DFT results

GGA-PBEsol predicts that a (10-10)-oriented film of TiReSi (roughly 8 angstroms thick, using the ordered phase's crystallographic axes, outermost rhenium atoms replaced by molybdenum) has a density of states within about 0.2 eV of the Fermi level of 0.912 states/eV per atom.
r²SCAN predicts that a (010)-oriented surface of NiSi (nickel monosilicide) (Pmmn, orthorhombic) (13.1 Å slab) has a density of states within about 0.2 eV of the Fermi level of 0.302 states/eV per atom.
MS2 predicts that CdI2-type nickel ditelluride has a density of states within about 0.2 eV of the Fermi level of 0.506 states/eV per atom and a mean Fermi velocity of 5.854 10⁵ m/s.
GGA-PBEsol gives a CuTiGe(100) slab (Cmcm, orthorhombic) (7.5 Å slab) a density of states within about 0.2 eV of the Fermi level of 0.777 states/eV per atom.
revPBE gives a CaF2-type nickel disilicide(110) slab (7.6 Å slab) a density of states within about 0.2 eV of the Fermi level of 0.256 states/eV per atom.
GGA-PBEsol gives Mn2Cu3 (C2/m, monoclinic) a density of states within about 0.2 eV of the Fermi level of 0.743 states/eV per atom, a spin polarisation near the Fermi level of -27.12 % and a largest spin moment on one atom of 3.030 μB.
GGA-PBEsol predicts that a (100)-oriented surface of PdS2 (palladium disulfide) (Pbca, orthorhombic) (8.3 Å slab) has a density of states within about 0.2 eV of the Fermi level of 0.271 states/eV per atom.
rev-vdW-DF2 gives a (100) film of TaW (about 11 Å thick) a density of states within about 0.2 eV of the Fermi level of 0.954 states/eV per atom.
r²SCAN predicts that a Co2Cu(001) slab (P2/m, monoclinic) (18.2 Å slab) has a density of states within about 0.2 eV of the Fermi level of 0.656 states/eV per atom, a spin polarisation near the Fermi level of -56.68 % and a largest spin moment on one atom of 1.964 μB.
r²SCAN gives an In6Al(100) slab (C2/m, monoclinic) (5.8 Å slab) a density of states within about 0.2 eV of the Fermi level of 0.462 states/eV per atom.
GGA-PBE gives HfTiN2 (P-6m2, hexagonal) a density of states within about 0.2 eV of the Fermi level of 0.262 states/eV per atom and a mean Fermi velocity of 4.229 10⁵ m/s.
LDA predicts that a FeB-type titanium monosilicide(001) slab (9.9 Å slab) has a density of states within about 0.2 eV of the Fermi level of 0.831 states/eV per atom.